Task: estimate the r²SCAN+SOC result for CsCu2I3 in Cmcm, No. 63.
Answer: spin-orbit-induced spin splitting in the valence band 0.00 meV, valence-band spin-splitting constant 0.00 eV Å, conduction band spin-splitting energy 0.00 meV and conduction-band spin-splitting coefficient α 0.00 eV Å

Q: What does r²SCAN+SOC give for C20H12Cl2HgN2 in P2/c?
A: The spin-orbit-induced spin splitting in the valence band is 0.00 meV, the valence-band spin-splitting constant is 0.00 eV Å, the conduction band spin-splitting energy is 0.00 meV and the conduction-band spin-splitting coefficient α is 0.00 eV Å.